At the HSE06 level, the O self-interstitial neighboring H in an interstitial position in alpha-alumina [R-3c] (charge 0, spin 1/2, about C1 symmetry, nucleus: O with 4 Al at 1.84 to 2.00 Å, 2.18 Å from the atom with the most spin) (remark: this charge is never the stable one) shows a net p-electron spin within the atom's projector augmented-wave sphere of 0.037 electrons.
At the LAK on r²SCAN geometries level, an O atom (bonded to 1 In and 2 Ga; 3.54 Å from the defect) at an O vacancy (charge 0; the missing O was bonded to 1 In and 2 Ga; nearest metals Ga at 1.6 Å, In at 2.2 Å, Ga at 3.1 Å, Ga at 3.7 Å and In at 3.8 Å) in amorphous In-Ga-O with In:Ga = 1:1 (remark: such values missed their lab check; a learned potential made the glass) shows a ¹⁷O quadrupolar coupling constant C_Q of 5.01 MHz.
At the ωB97M-V//PBE0-D3(BJ) level, the gas-phase reaction ZnMe(NEt2) → ZnHMe + EtN=CHMe (remark: not checked against measurements) shows a ΔH_rxn at 298 K of 91.0 kJ mol⁻¹, a Gibbs energy change on reaction at 298 K and 1 bar of 44 kJ mol⁻¹, a Gibbs energy change on reaction at 500 K and 1 bar of 9 kJ mol⁻¹ and a Gibbs energy change on reaction at 700 K and 1 bar of -26 kJ mol⁻¹.
At the RPBE//rev-vdW-DF2 level, SiI3OH(ads) → SiI3(ads) + OH(ads) on Si-terminated t-WSi2(112) (remark: a lower path, on which other bonds change too, may exist; only an estimate, as no saddle converged; further bonds break past the saddle; the reactant is unbound in this method, so this means little) shows an activation barrier relative to the adsorbed reactant of 0.47 eV.
According to a collision-limit estimate on r²SCAN-D4//PBE0-D3(BJ), the gas-phase reaction WOCl4(NCMe) → WOCl4 + MeCN (NCMe: acetonitrile) (remark: not checked against measurements) has an upper bound on log10(k∞/s⁻¹) at 200 °C of 10.1, an upper bound on log10(k∞/s⁻¹) at 300 °C of 11.2 and an upper bound on log10(k∞/s⁻¹) at 400 °C of 12.1.
At the ωB97M-V/SMD//B3LYP-D4 level, F⁻-induced scission of the Si-Cl bond of the halogen-etched Si model cluster Si(SiH3)3-Cl in water (4 additional explicit water molecules, 1 M etchant, associative mechanism) (remark: this method missed its lab check; rough, as its top isn't a saddle) shows a contribution of the gas-phase electronic energy to Δ‡G at T = 25 °C of 109.0 kJ mol⁻¹, an implicit solvation contribution to the free energy barrier at 25 °C of -57.0 kJ mol⁻¹, a zero-point correction to the Gibbs free energy barrier at 25 °C of -4.4 kJ mol⁻¹, a thermal enthalpy contribution to ΔG‡ at 25 °C of 1.0 kJ mol⁻¹ and an activation entropy term −TΔS‡ at 25 °C of -3.9 kJ mol⁻¹.
At the r2SCAN level, interstitial O2 in a-InGaZnO4 (cooling rate 3 K/ps) (at a site beside a void where it rests at charge 0 as a triplet O2 molecule, with O bonded to Zn at 2.25 Å, and O bonded to In at 2.52 Å) (remark: a learned potential made the glass; not checked against measurements, and a related check on crystals missed; one site in one model) shows an effective correlation energy U of 0.45 eV.
At the HSE06 level, Be and Ge co-doped wurtzite AlN (4.17% and 4.17% of cation sites, respectively) (relaxed lattice parameters and positions (zero stress), one Al44Be2Ge2N48 SQS, no configurational averaging) (remark: not checked against measurements) shows a cell parameter a of 3.096 Å and a c-axis lattice parameter of 4.957 Å.
According to r²SCAN+rVV10, Mg and Hf co-doped wurtzite AlN (8.33% and 8.33% of cation sites, respectively) (relaxed lattice parameters and positions (zero stress), one Al40Mg4Hf4N48 SQS, no configurational averaging) has an effective number of nearest neighbors of N of 3.9 and a mean bond length at N sites of 1.914 Å.
At the ωB97M-V//ωB97X-D3(BJ) level, the gas-phase ion-pair dissociation e⁻ + InH2(OH2) → InH(OH2)⁺ + H⁻ + e⁻ (remark: not checked against measurements) shows a thermochemical threshold at 0 K of 7.99 eV.
At the DD-RSH-CAM level, As replacing Cd in wurtzite cadmium selenide [P63mc] (remark: spin-orbit coupling matters here, and is left out) shows a (0/1+) defect level above the top of the valence band of 1.87 eV and a donor ionization energy (0/1+) of 0.23 eV.
At the r²SCAN ΔSCF on r²SCAN+rVV10 geometries level, a surface Co atom (bonded to 9 Co, and to 2 C and Mo of the adsorbate; 0.2 Å above the adsorbate-free surface's top heavy atom) beside intact adsorbed Mo(CO)6 on bare Co(0001) surface (surface coverage 1.19 nm⁻²) (remark: its lab check passed, but had no case like this; at best metastable, as a reacted form is lower; about the mean of a spin-split line) shows a Co 2p3/2 binding energy shift relative to the substrate peak of -0.14 eV, an initial-state Co 2p3/2 chemical shift referenced to the substrate signal of -0.21 eV and a final-state relaxation term in BE(Co 2p3/2) − BE(substrate Co 2p3/2) of 0.07 eV.
At the r²SCAN ΔSCF on r²SCAN+rVV10 geometries level, an N atom (in NH4, which has no bond to the surface; bonded to 4 H; donating 3 H bonds to O) of reacted NH3 (turned into NH4 (with H from the slab, with no bond to the surface)) on OH-terminated anatase TiO2(001) (4.7 terminal OH nm⁻²) (surface coverage 0.78 nm⁻²) (remark: the real surface's full reconstruction is left out; other products may be lower) shows a N 1s binding energy (referenced to the vacuum level of the adsorbate-free surface, calibrated to one measured line) of 407.49 eV.
According to HSE06-D3(BJ)//r²SCAN+rVV10, an inhibitor layer of aniline (bound by aniline + NH2* → C6H6N* + NH3) on aminated monoclinic HfO2(001), with 3.8 bridging NH2 and 3.8 bridging OH per nm² (1.06 nm² cell) (remark: r2SCAN+rVV10 missed its lab check on layers' densities and losses; the slab has a lower form) has a reaction energy per molecule for raising the grafting density from 0 to 0.9 nm⁻² of -0.16 eV, a reaction energy per molecule for raising the grafting density from 0.9 to 1.9 nm⁻² of -0.25 eV, a reaction energy per molecule for raising the grafting density from 1.9 to 2.8 nm⁻² of -0.26 eV and a reaction energy per molecule for raising the grafting density from 2.8 to 3.8 nm⁻² of -0.37 eV.
At the B3LYP-D4/C-PCM level, the reaction intermediate for Si–O bond cleavage by OH⁻ in the SiO2 cluster model Si(OSiH3)2Cl-OSiH3 in aqueous solution (3 further explicit waters, etchant at 1 mol/L, associative path; at this point: adduct) shows a distance between the central Si and the leaving O of 1.743 Å.
At the rev-vdW-DF2 on r²SCAN+rVV10 geometries level, one Kr atom in amorphous SiO2 (at one cell's lowest site, centred 3.57 Å from the nearest atom of the undisturbed glass, closest contact Kr to O 3.58 Å) (remark: not checked against measurements; a learned potential made the glass) shows a ΔE_sol (free gas → dissolved state, negative if exothermic) of -0.30 eV.
According to PBE0-D3(BJ)//ωB97X-D3(BJ), the gas-phase dissociative electron attachment e⁻ + TaF4(OtBu) → TaF4 + OtBu⁻ (remark: not checked against measurements) has a thermochemical threshold at 0 K of 3.01 eV.
At the r²SCAN-D4//ωB97X-D3(BJ) level, the gas-phase ion-pair dissociation e⁻ + ScCl2(SH) → ScCl(SH)⁺ + Cl⁻ + e⁻ (remark: not checked against measurements) shows a thermochemical threshold at 0 K of 8.43 eV.
According to DD-RSH-CAM, interstitial Al in gamma-InSe [R3m] (remark: a lower state may be missing; a further charge may be stable; this method missed its lab check) has a lowest charge state that is stable of 0.00 e.
At the ωB97M-V/SMD//B3LYP-D4 level, the aqueous cleavage of the Si-O bond of Si(OH)3-OCH3 (a cluster model of deposited SiO2) by HF with H3O⁺ (3 further explicit waters, etchant at 1 mol/L, its parts already together, associative path) (remark: this method missed its lab check) shows a complexation free energy at 25 °C (reactant complex minus separated reactants) of 23.5 kJ mol⁻¹, a ΔG(separated reactants → TS1) for Si-F formation with 3 H transfers at 25 °C of 55.9 kJ mol⁻¹, a Gibbs free energy of the intermediate (adduct) relative to the separated reactants at 25 °C of 8.5 kJ mol⁻¹, a ΔG_TS2 relative to the free reactants (Si-O breaking, T = 25 °C) of 14.3 kJ mol⁻¹ and a Gibbs free energy change from the separated reactants to the product complex at 25 °C of -14.2 kJ mol⁻¹.
According to r²SCAN ΔSCF on r²SCAN+rVV10 geometries, a surface Ru atom (bonded to 9 Ru, and to O of the adsorbate; 1.1 Å below the adsorbate-free surface's top heavy atom) beside intact adsorbed MoOCl4 on O(2×2)/Ru(0001) surface with hcp-site O at 1/4 ML coverage (surface coverage 0.99 nm⁻²) (remark: its lab check passed, but had no case like this; at best metastable, as a reacted form is lower) has a Ru 3d5/2 core-level binding energy (CLBE, Fermi-level reference, aligned to one measured peak) of 279.66 eV, a Ru 3d5/2 binding energy shift relative to the substrate peak of -0.33 eV, an initial-state Ru 3d5/2 chemical shift referenced to the substrate signal of -0.28 eV and a final-state relaxation term in BE(Ru 3d5/2) − BE(substrate Ru 3d5/2) of -0.05 eV.
At the RPBE//rev-vdW-DF2 level, SiH2I adsorbed on Si-terminated PtSi(011) (axes b < a < c) precovered with 6.3 Cl per nm² (slab cell with a surface area of 1.58 nm²) (remark: the same calculation in rev-vdW-DF2 missed its lab check on clean surfaces) shows a formation energy referenced to gas-phase SiH4, HI and H2 of 0.46 eV and a coverage-induced change in adsorption energy from the clean surface (positive if weaker) of 1.69 eV.
At the CCSD(T)//ωB97X-D3(BJ) level, the gas-phase ion-pair formation e⁻ + In(SiH3)3 → In(SiH3)2⁺ + SiH3⁻ + e⁻ (remark: not checked against measurements) shows a thermochemical threshold at 0 K of 7.25 eV.
At the ωB97M-V/SMD//B3LYP-D4 level, the aqueous cleavage of the Si-F bond of Si(OSiH3)2(OH)-F (a cluster model of fluorinated SiO2) by acid hydrolysis with H3O⁺ (3 further explicit waters, etchant at 1 mol/L, associative path) (remark: this method missed its lab check; probably too high, as the hydronium must stay beside the bond) shows a complexation free energy at 25 °C (reactant complex minus separated reactants) of 38.1 kJ mol⁻¹, a ΔG‡(TS1) vs. separated reactants (Si–O formation, 25 °C) of 65.6 kJ mol⁻¹, a Gibbs free energy of the intermediate (adduct) relative to the separated reactants at 25 °C of 62.7 kJ mol⁻¹, a ΔG(separated reactants → TS2) for Si–F bond cleavage with transfer of hydrogen at 25 °C of 91.6 kJ mol⁻¹ and a Gibbs free energy change from the separated reactants to the product complex at 25 °C of 66.3 kJ mol⁻¹.